Calculated properties

interstitial O at the 104° (2 -3 5)/(-1 0 -1) asymmetric grain boundary in MnP-type NiSi, site ranked 80 of 156 by stability with a machine-learned interatomic potential (1 = most stable), 0.79 solute atoms/nm²
functional: RPBE
remark: not checked against measurements; may depend on the cell's size
segregation energy with the solute's ground-state site in bulk NiSi taken as zero (negative when bound): -0.40 eV